First-principles data

Mo3TaC2N2 in P-6m2, substitutional P on the C site, 1 in 8; r²SCAN; electronic DOS in a window of about ±0.4 eV centered on the Fermi energy: 0.243 states/eV per atom
NbYAsO in P4/nmm, (100) surface, 7.9 Å film; HISS; E_vac − E_VBM: 4.01 eV
Cu5Zn7Ca2Ge4 in Fmm2; PET-OMat-S (machine-learned potential); transverse sound velocity vt of the polycrystalline aggregate: 2.202 km/s; θD from the mean sound velocity: 288.5 K
PtZrGe in Pnma, (001) surface, 7.7 Å film; GGA-PBEsol; γ_surf: 2.27 J m-2
Rb2TeCl2Br4 in I4/m; GGA-PBEsol; calculated lowest direct bandgap: 2.300 eV
IrPd7 in Fm-3m, neutral Pd vacancy (next to 2 Ir and 10 Pd), 32-atom cell; GGA-PBEsol; electronic DOS in a window of about ±0.4 eV centered on the Fermi energy: 1.581 states/eV per atom
Mn2Ge in P63/mmc, substitutional Si on the Ge site, 1 in 12; HSE (remark: doubtful: it includes the strain energy of another functional's geometry); energy of substitution: -0.12 eV
SnInPt2Ba in P-1; r²SCAN; electronic DOS in a window of about ±0.4 eV centered on the Fermi energy: 0.522 states/eV per atom
Ga3Al3AgSr in P4mm; r²SCAN; cell volume per atom: 20.3 Å3/atom
Co2AuAgSn4 in C2/m; AM05 (remark: doubtful: it includes the strain energy of another functional's geometry); formation energy from the elements: -0.10 eV per atom
MoNb2CN2 in P3m1, substitutional Pb on the Nb site (next to 3 C and 3 N), 1 in 8; r2SCAN+rVV10+SOC; electronic DOS in a window of about ±0.4 eV centered on the Fermi energy: 0.171 states/eV per atom
RaN2 in C2/c, (010) surface, 8.9 Å film; PET-MAD-S 1.6 (machine-learned potential); γ_surf: 0.53 J m-2